Simulation summary

Compound & Space group & System & Functional & Result & lab value \\
\hline
W2Rh9Zn & P4/mmm & Ga substituting for Zn, 1 in 4 & r²SCAN & lattice constant a 3.828 Å; c-axis length 11.45 Å; mean dopant–neighbour distance over the 12 closest atoms 2.721 Å; atomic volume change ΔΩ/Ω$_0$ 0.067 % & - \\
IrAs3 & Im-3 & Os substituting for Ir, 1 in 8 & r²SCAN & lattice constant a 8.515 Å; mean dopant–neighbour distance over the 6 closest atoms 2.440 Å; atomic volume change ΔΩ/Ω$_0$ 0.040 % & - \\
VTe$_2$ & P$\bar{3}$m1 & - & r2SCAN+rVV10 & lattice constant a 3.710 Å; c-axis length 6.543 Å & a = 3.689, c = 6.405 Å (CdI2 type) \\
Mg$_3$Ba$_2$Si$_4$ & P$\bar{1}$ & substitutional Sr impurity at the Ba site (Sr$_{\mathrm{Ba}}$) (14-fold site), sublattice concentration 1/8 & r²SCAN & lattice constant a 4.618 Å; unit-cell edge length b 6.455 Å; c-axis length 15.64 Å; mean dopant–neighbour distance over the 14 closest atoms 3.515 Å; atomic volume change ΔΩ/Ω$_0$ -0.789 % & - \\